Computed values

crystal	space group	system	theory	remark	result
ZnS	F-43m	Shockley partial with its Burgers vector at 30° to the dislocation line, Burgers vector 1/6⟨112⟩, line along ⟨110⟩, glide plane (111), core structure: glide set, unreconstructed, dipole array with cores 18 Å apart	DFT-r2SCAN	not checked against measurements	lower end of the bond-angle range at the S core 86 degrees; upper limit of the bond-angle range at the S core 135 degrees; minimum Voronoi atomic volume deviation from the bulk value in the S dislocation core -2.3 %; max. ΔV/V_bulk of the atomic Voronoi cells at the S core 10.2 %
wz-GaN with a cation-site Y concentration of 33.3%	-	(0001) film at 0% biaxial strain, one quasi-random Ga32Y16N48 cell, single domain	r²SCAN+rVV10	-	clamped-ion piezoelectric constant e33 -0.80 C/m²; internal-strain contribution to the piezoelectric constant e33 2.68 C/m²; clamped-ion C33 335 GPa
reaction Ru(acac)(CO)2* → Ru(acac)(CO)* + CO* on Al-terminated RuAl(100)	-	acac: acetylacetonate	r²SCAN+rVV10//rev-vdW-DF2	the same calculation in rev-vdW-DF2 missed its lab check	activation energy from the adsorbed reactant 1.83 eV
amorphous In-Ga-Zn oxide (In:Ga:Zn = 1:1:4)	-	O atom (neighbours Ga at 1.88 Å (which has 5 O), Zn at 1.93 Å (4 O), In at 2.06 Å (5 O)), defect-free, quenched sample 1, 1 eV broadening, energy scale calibrated to ZnO's measured peak	r²SCAN with a full core hole	not checked against measurements; a learned potential made the glass	O K-edge XAS peak cross-section (1st of 5 peaks) 0.89 Mb; absolute height of the 2nd of 5 peaks in the oxygen K-edge absorption spectrum 0.71 Mb; absolute height of the 3rd of 5 oxygen K-edge absorption peaks 0.71 Mb; maximum cross-section of the 4th of 5 peaks in the O K-edge absorption spectrum 0.67 Mb; maximum cross-section of the 5th of 5 peaks in the O K-edge absorption spectrum 0.63 Mb